First-principles data

According to AM05, Bi_{Si} in ordered Ni2Ge0.5Si0.5 (Pmn21, #31) (substituted fraction x = 1/4) has a density of states within about 0.4 eV of the Fermi level of 0.506 states/eV per atom.
At the PBEsol level, a neutral Hf vacancy in HfCoNiSi2 (C2/m) (30-atom cell) shows a density of states within about 0.4 eV of the Fermi level of 0.617 states/eV per atom.
According to revPBE, V_{N}⁰ (site 3 of 4) in W5MoN6 (Pmm2, #25) (24-site supercell) has a density of states within about 0.4 eV of the Fermi level of 0.459 states/eV per atom.
At the PBEsol level, CSi2 (P3m1, #156) shows a density of states within about 0.4 eV of the Fermi level of 0.225 states/eV per atom.
At the revPBE level, Hf2Sn2S3Te4Se (Pm) shows a density of states within about 0.4 eV of the Fermi level of 0.276 states/eV per atom.
At the optB86b-vdW level, V_{Se}⁰ in ordered TiS1.5Se0.5 (P3m1, #156) (24-site supercell) (remark: doubtful: the average over energy may be far from the value at the Fermi level itself, and can even change the other way) shows a density of states within about 0.4 eV of the Fermi level of 0.469 states/eV per atom.
According to PBE, VPtSi (F-43m, #216) has a density of states within about 0.4 eV of the Fermi level of 0.793 states/eV per atom, a spin polarisation near the Fermi level of 85.29 % and a largest spin moment on one atom of 0.960 μB.
According to r2SCAN, MoSi4C5 (P3m1, #156) (remark: doubtful: the average over energy may be far from the value at the Fermi level itself, and can even change the other way) has a density of states within about 0.4 eV of the Fermi level of 0.198 states/eV per atom.
At the PBEsol level, ordered Zr0.2Ti0.8N (Immm, #71) shows a density of states within about 0.4 eV of the Fermi level of 0.409 states/eV per atom.
According to r2SCAN, Mg_{Au}⁰ in B2 MgAu (32-site supercell) has a density of states within about 0.4 eV of the Fermi level of 0.273 states/eV per atom.
At the PBE level, Nb_{Ti} in ordered Hf0.5Zr0.25Ti0.25N (P2/m, #10) (substituted fraction x = 1/4) shows a density of states within about 0.4 eV of the Fermi level of 0.383 states/eV per atom.
According to PBE, I_{S} in SbTaS2Se2 (P-6m2, #187) (x_I = 12.5%) has a density of states within about 0.4 eV of the Fermi level of 0.536 states/eV per atom.
At the GFN1-xTB (tight binding) level, Ge2SiC (P-4m2, #115) shows a density of states within about 0.4 eV of the Fermi level of 0.139 states/eV per atom.
At the PBE level, the (11-20) surface of PtPb (P63/mmc) (6.5 Å film) shows a density of states within about 0.4 eV of the Fermi level of 0.503 states/eV per atom.
At the PBE level, Fe substituting for V in VO (I4/mmm) (1 in 16) (remark: doubtful) shows a density of states within about 0.4 eV of the Fermi level of 0.546 states/eV per atom and a net spin moment of the cell of 1.917 μB.
At the GFN1-xTB (tight binding) level, a two-dimensional (2D) nanosheet of ordered Ta0.5Nb0.5MoSe4 shows a density of states within about 0.4 eV of the Fermi level of 0.568 states/eV per atom.
According to PBEsol, Zr2CS MAX phase (P63/mmc) has a density of states within about 0.4 eV of the Fermi level of 0.219 states/eV per atom.
According to PBE, Sb_{Pb} in La5Pb3 (P63/mcm, #193) (substituted fraction x = 1/12) has a density of states within about 0.4 eV of the Fermi level of 1.105 states/eV per atom.
According to PBEsol, Zr_{Ti} in TiNiSi2 (P4/mmm, #123) (x_Zr = 25%) has a density of states within about 0.4 eV of the Fermi level of 0.484 states/eV per atom.
According to r2SCAN, TaMoIr2Si2 (Pmc21, #26) has a density of states within about 0.4 eV of the Fermi level of 0.358 states/eV per atom, a spin polarisation near the Fermi level of 0.08 % and a largest spin moment on one atom of 0.671 μB.
At the PBE level, WAs (P63mc, #186) shows a density of states within about 0.4 eV of the Fermi level of 0.951 states/eV per atom.
According to PBEsol, Au_{Cu} in L11 NiCu (x_Au = 12.5%) has a density of states within about 0.4 eV of the Fermi level of 1.205 states/eV per atom.
According to rev-vdW-DF2, As_{Te} (site 3 of 3) in NbWSTe3 (P3m1, #156) (substituted fraction x = 1/12) has a density of states within about 0.4 eV of the Fermi level of 0.525 states/eV per atom.
According to PBE, MoFeB (P-62m, #189) has a density of states within about 0.4 eV of the Fermi level of 0.589 states/eV per atom, a spin polarisation near the Fermi level of 13.19 % and a largest spin moment on one atom of 1.161 μB.